First-principles data

compound & symmetry & case & theory & remark & anisotropic component (A∥ − A_iso)/2 of the ⁹¹Zr hyperfine tensor [MHz] \\
\hline
HfZrO₄ & Pc, monoclinic & manganese incorporated on the hafnium sublattice (Mn_{Hf}), polar orthorhombic phase, Hf and Zr in alternate (001) planes, charge -1, spin 2, about C1 symmetry, nucleus: Zr with 7 O at 2.04 to 2.25 Å, 3.37 Å from the atom with the most spin & HSE06 & hardly checked against measurements for such a metal; the isotropic part lacks core polarization & -0.28 \\
monoclinic ZrO2 & P21/c & Nb on Zr's site next to Sc on Zr's site, charge -1, spin 1/2, about C1 symmetry, nucleus: Zr with 7 O at 2.04 to 2.29 Å, 3.41 Å from the atom with the most spin & HSE06 & hardly checked against measurements for such a metal; the isotropic part lacks core polarization & 0.67 \\
zircon-type ZrSiO₄ & - & nitrogen incorporated on the oxygen sublattice next to lanthanum incorporated on the zirconium sublattice (N_{O}–La_{Zr}), charge +1, spin 1/2, about C1 symmetry, nucleus: Zr with 8 O at 2.08 to 2.33 Å, 4.25 Å from the atom with the most spin & DD-PBE0 on HSE06 geometries & a lower, rearranged state exists; the isotropic part lacks core polarization & -2.36 \\
m-HfO₂ & - & zirconium incorporated on the hafnium sublattice next to nitrogen incorporated on the oxygen sublattice (Zr_{Hf}–N_{O}), charge 0, spin 1/2, on the O site with 3 Hf at a mean 2.08 Å, about C1 symmetry, nucleus: Zr with 6 O at 2.04 to 2.25 Å and 1 N at 2.19 Å, part of the defect, 2.19 Å from the atom with the most spin & HSE06 & this charge is never the stable one; the isotropic part lacks core polarization & 0.57 \\
wurtzite AlN & P6₃mc, hexagonal & zirconium incorporated on the aluminum sublattice next to silicon incorporated on the aluminum sublattice (Zr_{Al}–Si_{Al}), charge 0, spin 1, about C1 symmetry, nucleus: Zr with 5 N at 2.12 to 2.67 Å, part of the defect and with the most spin & HSE06 & hardly checked against measurements for such a metal; the orbital term is left out, and may be large; the isotropic part lacks core polarization & -6.27 \\